B3LYP-D4/C-PCM gives SiF3-N(SiH3)2 + H3O⁺ (aq), TS3 of acid hydrolysis of Si-N, silicon nitride cluster model (1 further explicit water, etchant at 1 mol/L, associative path; at this point: Si-N breaks and H transfer) a Si–N_LG distance (LG: leaving group) of 2.587 Å and an abs(ν_imag) of 118 cm^-1.
ωB97M-V//ωB97X-D3(BJ) gives the gas-phase reaction Ta(CH3O)3F2 + CH3OH → Ta(CH3O)4F + HF (remark: this method missed its lab check on transition metals' reaction enthalpies) a 298 K reaction enthalpy of 30.5 kJ mol⁻¹, a ΔrG(100 °C, 1 bar) of 40.0 kJ mol⁻¹, a ΔrG(200 °C, 1 bar) of 42.8 kJ mol⁻¹, a ΔrG(300 °C, 1 bar) of 45.4 kJ mol⁻¹ and a ΔrG(400 °C, 1 bar) of 48.0 kJ mol⁻¹.
RPBE on rescaled rev-vdW-DF2 geometries predicts that Nb in place of one Ti atom in the top plane of the Ti(0001) surface (remark: the same calculation in rev-vdW-DF2 missed its lab check on pure metals; magnetic, but relaxed without spin) has an E_sub (Nb replacing Ti, solid Nb and Ti as references) of 0.32 eV.
HSE06 hybrid DFT gives an O vacancy with added H near the interface of HfO2/SiO2 on Si(001) (model 2) (0.0 Å into the Si from interface 1, the upper (001) face of Si against SiO2) (remark: one site in one model; this method missed its lab check) an a_iso (29Si, atom with the most spin, q = 0) of -313.2 MHz.
DD-r2SCAN predicts that P on N's site next to a vacancy of N in wurtzite GaN [P63mc] (net spin 1 μB at charge +2 and 0 μB at charge +1) (remark: one charge is never the lowest (negative U); such values missed their lab check) has a structural relaxation energy of the q = +2 state from the atomic positions of the q = +1 state of 0.73 eV, a Huang–Rhys factor S for relaxation in charge state +2 from the geometry of charge state +1 of 29, an effective phonon energy ħΩ in charge state +2, along the +2/+1 configuration coordinate of 21 meV, a structural relaxation energy of the q = +1 state from the atomic positions of the q = +2 state of 0.88 eV, a Huang–Rhys factor S for relaxation in charge state +1 from the geometry of charge state +2 of 31 and an effective phonon energy ħΩ in charge state +1, along the +2/+1 configuration coordinate of 25 meV.
LAK on r2SCAN geometries gives an O atom (bonded to 3 In; 3.01 Å from the defect) at an O vacancy holding one H (charge -1; as H on metal; the missing O was bonded to 3 In; nearest metals In at 1.7 Å, In at 1.9 Å, In at 2.2 Å, In at 3.3 Å and In at 3.7 Å) in amorphous In2O3 (remark: such values missed their lab check; a learned potential made the glass; the structure isn't a minimum in HSE06; it may ionize in a larger cell; metals trap two of the electrons, and in HSE06 such forms are almost never as stable as charge +1) a C_Q (e²qQ/h) of ¹⁷O of 4.21 MHz.
transition-state theory with Eckart tunneling on ωB97M-V//ωB97X-D3(BJ) gives the gas-phase reaction Ru(NH2)2F3 + NH3 → Ru(NH2)3F2 + HF (remark: this method missed its lab check on rates) a log10 P_rxn (per collision, T = 100 °C, high-pressure limit) of -5.6, a log10 P_rxn (per collision, T = 200 °C, high-pressure limit) of -5.3, a log10 P_rxn (per collision, T = 300 °C, high-pressure limit) of -5.2 and a log10 P_rxn (per collision, T = 400 °C, high-pressure limit) of -5.0.
RPBE//rev-vdW-DF2 predicts that Al(C2H5)2 adsorbed on the Al-terminated Ni2Al3(10-11) surface (remark: the same calculation in rev-vdW-DF2 missed its lab check) has a reaction energy of formation from solid aluminum, gaseous CH4 and gaseous H2 of 2.89 eV.
LC-ωPBE gives a Si dangling bond bonded to three C atoms near the interface between nitrided SiO2 and the polar faces of 4H-SiC (0.7 Å into the 4H-SiC from interface 1, the Si face, (0001), of 4H-SiC against nitrided SiO2, total charge 0, reaction: Si• + HCl → Si-Cl + H) (remark: one path at one site in one model; not checked against measurements) a forward barrier height of 0.29 eV, a barrier height for the reverse reaction of 0.93 eV and a reaction energy of -0.64 eV.
r2SCAN+rVV10 on rev-vdW-DF2 geometries predicts that an ordered monolayer of the thiol C11H25NS (R-SH → RS* + ½ H2, R = 11-aminoundecyl) on (0001) face of bare cobalt (molecules packed at 3.81 per nm², 1 to a cell) (remark: not checked against measurements) has a reaction energy per molecule relative to the uncoated surface and gas-phase molecules (negative = favorable) of -2.71 eV and a φ (uncoated substrate) of 5.12 eV.
HSE06 hybrid DFT gives the Y_Hf–H_i pair in HfO2 (hafnium(IV) oxide) [No. 29] (ground-state structure at each charge state q) (remark: the supercell may bias an open shell's anisotropy; not checked against measurements) an ε(+1/0) − E_VBM at ΔV/V = -1.5% (hydrostatic) of 0.442 eV, an ε(+1/0) − E_VBM at ΔV/V = +1.5% (hydrostatic) of 0.480 eV, an ε(+1/0) − E_VBM at -2% biaxial (001) strain of 0.435 eV, an ε(+1/0) − E_VBM at +2% biaxial (001) strain of 0.484 eV, an ε(+1/0) − E_VBM under [100] uniaxial stress at -1% strain of 0.477 eV and an ε(+1/0) − E_VBM under [100] uniaxial stress at +1% strain of 0.447 eV.
r2SCAN meta-GGA predicts that Ag solute atom in the Σ7 (321)/[-111] symmetric tilt GB in face-centred cubic Ir (Ir substitutional site, 2.0 Å off the boundary plane, 1 solute/0.83 nm²) (remark: this method missed its lab check) has a dopant or impurity segregation energy, bulk Ir substitutional site as zero (negative if trapped) of -0.36 eV.
DD-PBE0 on HSE06 geometries gives the Cl_O–Ga_Zr pair in baddeleyite (zirconium(IV) oxide) (charge +1, spin 1/2, on the O site with 3 Zr at a mean 2.09 Å, about C1 symmetry, nucleus: O with 1 Ga at 1.89 Å and 2 Zr at 2.10 to 2.13 Å, 2.72 Å from the atom with the most spin) (remark: this charge is never the stable one) a ¹⁷O isotropic hyperfine coupling constant of -3.46 MHz, a ¹⁷O dipolar hyperfine coupling T (A∥ = a_iso + 2T) of -4.26 MHz, a quadrupolar coupling constant χ of oxygen-17 of -3.59 MHz and a spin-up minus spin-down electron count in the atom's Voronoi cell of 0.023 electrons.
r2SCAN meta-GGA gives an H atom (of a hydroxyl; nearest O at 0.990 and 1.73 Å; its O has Zn at 1.96 Å (which has 4 O), Zn at 2.02 Å (4 O), Zn at 2.27 Å (4 O)) at interstitial H (charge +1; as a hydroxyl; nearest metals Zn at 2.3 Å, Zn at 2.5 Å, Ga at 2.6 Å, Zn at 2.8 Å and Ga at 2.9 Å) in amorphous gallium zinc oxide with an atomic Ga:Zn ratio of 1:2 (remark: such values missed their lab check, which had only other elements; a learned potential made the glass; includes a lasting rearrangement of the glass) a ²H quadrupolar coupling constant (C_Q) of 0.221 MHz and a ηQ of 0.01.
HSE06 on r2SCAN geometries predicts that an O atom (bonded to 1 Ga and 3 Zn at 1.85 to 2.09 Å) in amorphous Ga-Zn oxide (Ga:Zn = 1:5) (defect-free, quenched sample 5) (remark: such values missed their lab check; a learned potential made the glass; the sign means little, as η is near 1) has a C_Q (e²qQ/h) of ¹⁷O of 2.87 MHz.
HSE06-D3(BJ)//r2SCAN+rVV10 predicts that the etch step Cl(g) → Cl (on the site's own Si), with the surface's Si-Si and Si-Si (the named bond) parted, and Si-Cl formed (the first reaction of Cl• near the Si-Si back bond of (*Si)2SiCl2; once the site has reacted with 1 Cl2) on Si(111), with one Cl on each top Si atom (1.15 nm² cell) (remark: not checked against measurements; an adsorbed atom starts beneath the surface; includes the strain of a crowded layer; without the halogen atom's spin-orbit coupling) has an E_ads before reaction (negative = bound) of -0.31 eV.
r2SCAN meta-GGA predicts that a free-standing [0001] NW (diameter 0.82 nm) of VSi2 (vanadium disilicide) [No. 180] (27-atom V9Si18 repeat unit, axial transport at 300 K) (remark: not checked against measurements; magnetic here, unlike the bulk, perhaps spuriously) has a ballistic conductance Gb of 1.42 G₀, a ballistic conductance per unit area of 0.206 ×10¹⁵ S/m², a ballistic conductance per area normalized to the bulk value of 0.511, a conductivity relative to bulk at the same constant relaxation time of 0.180 and a majority-spin ballistic conductance fraction G_maj/(G_maj + G_min) of 67 %.
r2SCAN+rVV10 gives Na-Al co-doped wurtzite ZnO with 25% Na and 25% Al on the cation sites (zero stress, one Zn24Na12Al12O48 special quasirandom structure (SQS)) a mean BEC of Zn perpendicular to c of 1.98 e, an average cc component of the Born effective charge tensor of Zn of 2.05 e, a mean BEC of Na perpendicular to c of 1.00 e, an average cc component of the Born effective charge tensor of Na of 1.04 e, a mean BEC of Al perpendicular to c of 2.60 e and an average cc component of the Born effective charge tensor of Al of 2.64 e.
HSE06 hybrid DFT predicts that W_Ge in zincblende Ge0.5Si0.5 (ordered host, defect in charge state -2) (remark: from a small supercell, whose images affect the defect strongly) has a separation between the tungsten atom and each of its 4 nearest silicon atoms of 2.37 Å and a W–Si stretching force constant for the 4 nearest Si neighbors of 12.3 eV/Å².
LAK with a full core hole on r2SCAN geometries predicts that an O atom (neighbours Ga at 1.85 Å (which has 4 O), Ga at 1.90 Å (4 O), Ga at 1.98 Å (5 O)) in amorphous phase of InGaZnO4 (270 K/ps quench) (pristine, quenched model 6, 1 eV broadening, energies calibrated against the measured ZnO peak) (remark: not checked against measurements; a learned potential made the glass) has a σ_peak (O K-edge absorption, 1st of 4 peaks) of 1.17 Mb, an O K-edge absorption cross section at the 2nd of 4 peaks of 1.10 Mb, an O K-edge XANES peak cross-section (peak 3 of 4) of 0.81 Mb and an O K-edge NEXAFS peak height (absolute cross section, 4th of 4 peaks) of 0.37 Mb.
r2SCAN meta-GGA gives Sc on Hf's site in HfZrO4 [P21] (an ordered alloy) a Bader charge of the Sc atom in charge state +1 of 2.11 e and a Bader charge of the Sc atom in charge state -1 of 2.14 e.
r2SCAN+rVV10 on rev-vdW-DF2 geometries predicts that an ordered monolayer of the phosphonic acid C18H39O3P (R-PO(OH)2 → RPO3H* + H*, R = octadecyl, H* on a surface anion) on uncovered (110) surface of GeO2 with the rutile structure (molecules packed at 4.2 per nm², 3 to a cell) (remark: this kind of calculation missed its lab check; sensitive to the slab's thickness; such changes were mostly too negative; not every molecule is bonded to the surface; protons moved, so the layer isn't quite the equation's product) has a coating-induced work function change Δφ from the vacuum level shift under flat-band conditions of -2.76 eV.
DD-RSH-CAM gives Bi_Mg in ordered Mg0.75Cd0.25Te [No. 215] (ordered alloy) a nearest-neighbour distance dNN of Bi (neighbour: Te), charge +2 of 2.93 Å, an off-center distance of the Bi dopant, charge state +2 of 0.01 Å, a nearest-neighbour distance dNN of Bi (neighbour: Te), charge 0 of 3.00 Å, an off-center distance of the Bi dopant, charge state 0 of 0.78 Å, a nearest-neighbour distance dNN of Bi (neighbour: Te), charge -1 of 3.03 Å and an off-center distance of the Bi dopant, charge state -1 of 1.06 Å.
harmonic transition-state theory on optB88-vdW//rev-vdW-DF2 predicts that the reaction CH2CHCH* + O* → CH2CCH* + OH* on the Rh(100) surface (remark: the same calculation in rev-vdW-DF2 missed its lab check on barriers) has a log10 of the forward rate constant in site⁻¹ s⁻¹ at 200 °C and unit coverages of 0.5, a log10 of the forward rate constant in site⁻¹ s⁻¹ at 300 °C and unit coverages of 2.7, a log10 of the forward rate constant in site⁻¹ s⁻¹ at 400 °C and unit coverages of 4.2 and a log10(k_rev/s⁻¹) at 300 °C, per site at unit coverages of -0.2.
rev-vdW-DF2 on r2SCAN+rVV10 geometries predicts that one Cl2 molecule in BPSG (Si28B6P4O75 model, Si:B:P = 14:3:2) (at one cell's bottleneck, in a ring of 8 Si, 1 B, 2 P and 11 O atoms, centred 1.82 Å from the nearest atom of the undisturbed glass, closest contact Cl to O 2.68 Å) (remark: not checked against measurements; the glass is a bond-switching model) has an overall permeation barrier along the optimal minimum-energy path (MEP) through the glass, referenced to the isolated gas species of 1.09 eV and a diffusion activation energy ED (maximum along the most favourable pathway through the glass, measured from the most stable site) of 1.49 eV.
r2SCAN with HSE06 band edges predicts that Ag_Nb in B-diniobium pentoxide (remark: less sure for a partly filled d or f shell; an unsure finite-size correction; the host's gap is unsure) has a (5+/6+) defect level above the top of the valence band of 0.90 eV and a (5+/6+) defect level below the bottom of the conduction band of 3.16 eV.
HSE06 hybrid DFT gives an Al vacancy near the SiO2/Al0.25Ga0.75N interface, polar faces of Al0.25Ga0.75N (d = 1.4 Å from interface 2 into Al0.25Ga0.75N, (000-1) N-face of Al0.25Ga0.75N abutting SiO2, NN: 4 N) (remark: one site in one model; this method missed its lab check) a -1/-2 CTL relative to the Al0.25Ga0.75N VBM of 2.11 eV, a conduction band minimum of Al0.25Ga0.75N minus the (-1/-2) charge transition level of 1.61 eV, an E(-1/-2) − EV, with EV of amorphous SiO2 of 3.00 eV, an Ec − E(-1/-2), amorphous SiO2 of 4.47 eV, a -2/-3 CTL relative to the Al0.25Ga0.75N VBM of 2.99 eV and a conduction band minimum of Al0.25Ga0.75N minus the (-2/-3) charge transition level of 0.73 eV.
LDA on r2SCAN+rVV10 geometries predicts that the 180° domain wall on (010) in polar orthorhombic (Pca21) Hf0.944Y0.028Nb0.028O2 (with the tetragonal pattern kept and the polar layers in register, one random arrangement of 216 sites) (remark: not checked against measurements) has a domain wall formation energy per unit area of 480 mJ/m².
r2SCAN meta-GGA predicts that the Na_Zn–S_O pair in ZnO (zinc monoxide) (net charge +3, C1 with pseudo-Cs symmetry) (remark: further local modes may be missing) has an average distance between the defect S atom and 2 neighboring O atoms of 1.628 Å and a net integrated spin magnetization of 0 Bohr magnetons.
r2SCAN on r2SCAN+rVV10 geometries predicts that reacted GeH4 (split into GeH (on Pd) and 3 × H (on Pd)) on clean (111) surface of palladium (surface coverage 0.95 nm⁻²) (remark: other products may be lower) has a work function with the adsorbate present of 4.97 eV.
rev-vdW-DF2 predicts that the cleavage of CHCHCHCHCCHCH* into CHCHCCHCCHCH* and H* on Al/Cu-terminated η2-CuAl(001) (setting with b shortest and a longest) (remark: this method missed its lab check) has a forward barrier Ea,fwd, referenced to the adsorbed reactant of 1.07 eV.
rev-vdW-DF2 gives the reaction SiH2Cl2* → SiH2Cl* + Cl* on Si-terminated CoSi2(111) precovered with 3.4 (EtCp) per nm² (1.49 nm² cell) (remark: this method missed its lab check on clean surfaces' barriers; the layer has a lower arrangement that the search missed; only an estimate, as no saddle converged) a forward barrier Ea,fwd, referenced to the adsorbed reactant of 2.14 eV and an Ea,app (from the gas-phase reactant) of 1.74 eV.